{"formula": "isolated slab with 12 metal-atom layers built from bulk ferroelectric Pca21 HfO₂ in the (101) orientation", "case": "polar axis c, bare", "xc": "r²SCAN on r²SCAN+rVV10 geometries", "remark": "not checked against measurements", "total energy of the corresponding bulk phase relative to the bulk m-phase (P21/c) [meV per cation]": 61.7}
{"formula": "a free-standing (001) film of 2 cation layers cut from tetragonal (P42/nmc) Hf0.5Zr0.5O2", "case": "indexed on a 3.6 × 3.6 × 5.2 Å cell, Hf and Zr in alternate planes, bare, held to its symmetry", "xc": "HSE06 on r²SCAN+rVV10 geometries", "remark": "not checked against measurements", "total energy of the corresponding bulk phase relative to the bulk m-phase (P21/c) [meV per cation]": 124.3}
{"formula": "slab model of the tetragonal ZrO₂ (001) surface (P42/nmc, free-standing, 6 cation layers)", "case": "indexed on a 3.6 × 3.6 × 5.2 Å cell, with 2 H2O taken up on each face per 26 Å² cell", "xc": "HSE06 on r²SCAN+rVV10 geometries", "remark": "not checked against measurements", "total energy of the corresponding bulk phase relative to the bulk m-phase (P21/c) [meV per cation]": 95.3}